DFT results

At the PBE level, the zirconium nickel gallium antimonide Zr2Ni2GaSb (P-4m2) shows a density of 7.41 g/cm³, an energy above competing phases of -47 meV/atom, a cohesive energy of 5.24 eV/atom and a states at Fermi level of 0.02 per eV per atom.
According to r²SCAN+D4, selenium oxydibromide (P21) has a density of 3.71 g/cm³ and an energy above competing phases of 29 meV/atom. As measured, it has a density of 3.5 g/cm³ (monoclinic).
At the r2SCAN level, the yttrium zirconium nickel arsenide Y5Zr3Ni16As12 (P-62m) shows a density of 7.79 g/cm³, an energy above competing phases of -26 meV/atom, a cohesive energy of 4.96 eV/atom and a states at Fermi level of 0.50 per eV per atom.
At the r2SCAN level, CaEuNH (R-3m) shows a density of 5.21 g/cm³, an energy above competing phases of 10 meV/atom and a cohesive energy of 3.78 eV/atom.